Formula  Space group  System  Method  Remark  Result
ZrB2  P6/mmm  cleavage on the (10-10) plane, AlB2-type structure, cut between atomic planes 0.91 Å apart, with B outermost on one side and Zr on the other  r²SCAN  r2SCAN probably overstates the clean faces' magnetism  rigid-body separation energy E_sep at a crack opening of 1.4 Å 5.803 J/m2; rigid-body separation energy E_sep at a crack opening of 1.9 Å 6.934 J/m2; rigid-body separation energy E_sep at a crack opening of 2.6 Å 7.950 J/m2; rigid-body separation energy E_sep at a crack opening of 3.6 Å 8.676 J/m2; energy per unit area to pull the two halves far apart without relaxation 9.042 J/m2
BAs (F-43m) with Se on 1.56% of the As sites (5.7×10²⁰ cm⁻³)  -  periodic array of neutral dopants, at the undoped r2SCAN lattice, no spin-orbit coupling  LAK on r2SCAN geometries  not checked against measurements  EF relative to the CB edge (undoped host, equal number of excess electrons, jellium countercharge) 0.192 eV
ZrSi2  Cmcm  freestanding 3.96-nm-thick (010)-oriented thin film, atomic layers: 26, termination: Si on Zr (both faces), unrelaxed first interlayer spacing: 2.14 Å, temperature: 300 K, current direction: [100]  PBEsol on rescaled r2SCAN geometries  not checked against measurements  ballistic-limit G/W (chemical potential shift Δμ = -0.2 eV) 17.2 G₀/nm; ballistic-limit G/W (chemical potential shift Δμ = -0.1 eV) 16.9 G₀/nm; ballistic-limit G/W (chemical potential shift Δμ = +0.1 eV) 18.0 G₀/nm; ballistic-limit G/W (chemical potential shift Δμ = +0.2 eV) 19.7 G₀/nm
wurtzite AlN  P63mc  Ca on Al's site next to Mg on Al's site, charge -1, spin 1/2, about Cs symmetry, nucleus: Al with 4 N at 1.88 to 1.90 Å, 3.22 Å from the atom with the most spin  DD-PBE0 on HSE06 geometries  -  ²⁷Al CQ 2.27 MHz; spin density integrated over the atom's Voronoi cell -0.001 electrons
hydroxylated α-Al2O3(0001) surface with 15.3 bridging OH groups per nm²  -  surface O atom (bonded to H and 2 Al, and to Al of the adsorbate; 0.1 Å above the adsorbate-free surface's top heavy atom) beside the adsorbed product of the step O-H* + O-AlMe(OiPr)* → (O)2Al(OiPr)* + CH4 (earlier: AlMe2(OiPr) monomer binds at O-H and loses Me as CH4), adsorbed at an areal density of 0.73/nm²  PBEsol ΔSCF on r2SCAN+rVV10 geometries  its lab check passed, but had no case like this; the product may have lower forms  BE(O 1s) relative to E_vac of the surface prior to adsorption (single-line experimental calibration) 537.08 eV; O 1s binding energy shift relative to the substrate peak 2.74 eV
pyridine adsorbed on Ge(111), with one H on each top Ge atom  -  intact molecule, surface coverage 0.80 nm^-2  r2SCAN+rVV10 in VASP  not checked against measurements  energy of adsorption, negative when adsorption is favorable -0.32 eV
N dangling bond with three Ga back bonds close to the interface of Al2O3 on (0001) GaN  -  1.0 Å into the GaN from interface 2, the N face, (000-1), of GaN against Al2O3, total charge 0, reaction: N-H → bare N + H on a nearby anion  r²SCAN  one path at one site in one model; not checked against measurements  Ea (forward) 1.60 eV; reverse activation energy 0.08 eV; total-energy change from initial to final state 1.53 eV
m-HfO2  -  Nb–F complex (Nb(Hf)–F(i)), charge -2, spin 1, about C1 symmetry, nucleus: O with 3 Hf at 2.14 to 2.25 Å and 1 Nb at 2.19 Å, 2.19 Å from the atom with the most spin  r2SCAN on HSE06 geometries  -  ¹⁷O quadrupole coupling constant 1.04 MHz; spin density integrated over the atom's Voronoi cell 0.065 electrons
transition state 1 in the aqueous-phase In–N scission of the InN model cluster InF2(H2O)-NHIn(OH)2(H2O) by H3PO4  -  3 further explicit waters, etchant at 1 mol/L, a path on which the metal first binds the new group; at this point: In-O forms  ωB97M-V/SMD//B3LYP-D4  -  In(central)–N(leaving) Wiberg index 0.51; q_IAO(central In) 1.64 e; IAO charge on the leaving N -0.99 e; Wiberg bond index of the forming In–O bond 0.08
2H-MoTe2  P63/mmc  Rh on Mo's site  DD-RSH-CAM  -  r_min(Rh–Te), charge state q = +1 2.59 Å; Rh off-site displacement, q = +1 0.32 Å; r_min(Rh–Te), charge state q = 0 2.60 Å; Rh off-site displacement, q = 0 0.31 Å; r_min(Rh–Te), charge state q = -1 2.62 Å; Rh off-site displacement, q = -1 0.29 Å
the aqueous cleavage of the Si-O bond of Si(OSiH3)2F-OSiH3 (a cluster model of SiO2) by F⁻  -  3 further explicit waters, etchant at 1 mol/L, associative path  ωB97M-V/SMD//B3LYP-D4  this method missed its lab check; rough, as its top isn't a saddle  gas-phase electronic component of the free-energy barrier at 25 °C -73.2 kJ/mol; continuum solvation contribution to the Gibbs energy of activation at 25 °C 67.3 kJ/mol; zero-point energy contribution to the Gibbs free energy of activation at 25 °C 11.4 kJ/mol; thermal enthalpy term ΔH‡_therm of the Gibbs energy of activation at 25 °C -5.9 kJ/mol; entropic barrier −TΔS‡ at 25 °C 73.3 kJ/mol
monoclinic ZrO2  P21/c  Nb on Zr's site next to Sr on Zr's site, charge 0, spin 1/2, about C1 symmetry, nucleus: Nb with 7 O at 1.83 to 2.30 Å, part of the defect, 3.92 Å from the atom with the most spin  DD-PBE0 on HSE06 geometries  transition-metal guests' couplings missed their lab check; this charge is never the stable one  isotropic hyperfine parameter a(⁹³Nb) -0.26 MHz; dipolar ⁹³Nb hyperfine coupling T (A∥ = A_iso + 2T) 0.23 MHz
transfer of one hydrogen atom from Ni(CH2CHCH2)2* to the surface, leaving Ni(CH2CHCH2)(CH2CHCH)*, on Al/Ni-terminated NiAl(110) with Ni preadsorbed at an areal density of 22.4 nm⁻²  -  0.94 nm² surface supercell  rev-vdW-DF2  this method missed its lab check on clean surfaces' barriers; the surface itself rearranges  Ea,app (from the gas-phase reactant) -2.46 eV
reaction in which H2PO4⁻ cleaves the B–O bond of the borosilicate glass model fragment BF2-OSi(OH)3 in an aqueous medium  -  microsolvated by 3 extra waters, 1 mol/L etchant, associative route  ωB97M-V/C-PCM//B3LYP-D4  this method missed its lab check; rough, as its top isn't a saddle  overall free-energy barrier ΔG‡ (25 °C, largest climb from the reactants or any earlier minimum) 75.6 kJ/mol; log10 of the pseudo-first-order Eyring rate constant per bond in s⁻¹ at 25 °C and 1 mol/L etchant -0.5
luzonite Ga3AlAs4  P-43m  Pt on Al's site, an ordered alloy  HSE  a lower state may be missing  zero-phonon line for electron capture in charge state 0 0.88 eV; Franck–Condon relaxation energy on electron trapping by the 0 charge state 0.17 eV; average phonon energy for electron capture in charge state 0 20 meV; lower bound on the Huang–Rhys factor S for electron capture in charge state 0 8.4; classical CC-diagram barrier to nonradiative electron trapping by a defect of charge 0 0.74 eV; peak emission energy Eem for electron capture at charge 0 (if radiative) 0.71 eV
CuCl(110)  -  top Cu atom (originally bonded to 3 Cl) carrying 1 SCH3 (the surface has 1 Cl fewer), 1.60 nm² cell  r2SCAN+rVV10  the whole slab distorted, so it may not be the real surface  Bader charge of the Cu atom 0.56 e; total ligand charge by Bader partitioning -0.34 e; Cu atom outward displacement 0.15 Å; length of the shortest bond between Cu and a surface atom 2.24 Å; number of remaining Cu–surface bonds 2